Formula	Theory	Remark	Result
gas-phase reaction NiBr2 + SiH4 → NiHBr + SiH3Br	transition-state theory on CCSD(T)//PBE0-D3(BJ)	not checked against measurements; the saddle lies below the separated products; the program warned about an electronic state; a large T1 diagnostic; oxidative addition wasn't searched	log10 of the pseudo-first-order rate constant in s⁻¹ at 100 Pa of co-reactant and 200 °C -2.2; log10 of the pseudo-first-order rate constant in s⁻¹ at 100 Pa of co-reactant and 300 °C -1.0; log10 of the pseudo-first-order rate constant in s⁻¹ at 100 Pa of co-reactant and 400 °C -0.2
the gas-phase reaction Ta(NtBu)(NMe2)3 + HF → Ta(NtBu)F(NMe2)2 + HNMe2	transition-state theory on r2SCAN-D4//PBE0-D3(BJ)	not checked against measurements; the reactants first form a complex; the barrier from the reactants' complex may be much higher	log10 of the pseudo-first-order rate constant in s⁻¹ at 100 Pa of co-reactant and 300 °C 6.3; log10 of the pseudo-first-order rate constant in s⁻¹ at 100 Pa of co-reactant and 400 °C 5.8
gas-phase reaction VI4 + H2O → VI3(OH) + HI	transition-state theory on PBE0-D3(BJ)	not checked against measurements; the barrier from the reactants' complex may be much higher	log10 of the pseudo-first-order rate constant in s⁻¹ at 100 Pa of co-reactant and 200 °C -1.2; log10 of the pseudo-first-order rate constant in s⁻¹ at 100 Pa of co-reactant and 300 °C -0.4; log10 of the pseudo-first-order rate constant in s⁻¹ at 100 Pa of co-reactant and 400 °C 0.2
gas-phase reaction Ta(NMe2)5 + H2 → TaH(NMe2)4 + HNMe2	transition-state theory on r2SCAN-D4//PBE0-D3(BJ)	not checked against measurements	log10 of the pseudo-first-order rate constant in s⁻¹ at 100 Pa of co-reactant and 200 °C -5.4; log10 of the pseudo-first-order rate constant in s⁻¹ at 100 Pa of co-reactant and 300 °C -3.8; log10 of the pseudo-first-order rate constant in s⁻¹ at 100 Pa of co-reactant and 400 °C -2.7
gas-phase reaction Nb(NtBu)(NEt2)3 + H2O → Nb(NtBu)(NEt2)2(OH) + HNEt2	transition-state theory on ωB97M(2)//PBE0-D3(BJ)	not checked against measurements; the reactants first form a complex; the barrier from the reactants' complex may be much higher	log10 of the pseudo-first-order rate constant in s⁻¹ at 100 Pa of co-reactant and 200 °C 1.7; log10 of the pseudo-first-order rate constant in s⁻¹ at 100 Pa of co-reactant and 300 °C 1.7; log10 of the pseudo-first-order rate constant in s⁻¹ at 100 Pa of co-reactant and 400 °C 1.7
gas-phase reaction Ga(NEt2)3 + HF → GaF(NEt2)2 + HNEt2	transition-state theory on ωB97M-V//PBE0-D3(BJ)	not checked against measurements; the reactants first form a complex; the barrier from the reactants' complex may be much higher	log10 of the pseudo-first-order rate constant in s⁻¹ at 100 Pa of co-reactant and 300 °C 6.6; log10 of the pseudo-first-order rate constant in s⁻¹ at 100 Pa of co-reactant and 400 °C 5.9
gas-phase reaction W(NtBu)2(NMe2)2 + SiH4 → W(NtBu)2H(NMe2) + SiH3(NMe2)	transition-state theory on ωB97M-V//PBE0-D3(BJ)	not checked against measurements; a lower saddle may have been missed	log10 of the pseudo-first-order rate constant in s⁻¹ at 100 Pa of co-reactant and 200 °C -5.1; log10 of the pseudo-first-order rate constant in s⁻¹ at 100 Pa of co-reactant and 300 °C -4.0; log10 of the pseudo-first-order rate constant in s⁻¹ at 100 Pa of co-reactant and 400 °C -3.2
gas-phase reaction GaMe3 + H2O → GaMe2(OH) + CH4	transition-state theory on r2SCAN-D4//PBE0-D3(BJ)	not checked against measurements; the barrier from the reactants' complex may be much higher	log10 of the pseudo-first-order rate constant in s⁻¹ at 100 Pa of co-reactant and 200 °C -0.5; log10 of the pseudo-first-order rate constant in s⁻¹ at 100 Pa of co-reactant and 300 °C 0.1; log10 of the pseudo-first-order rate constant in s⁻¹ at 100 Pa of co-reactant and 400 °C 0.6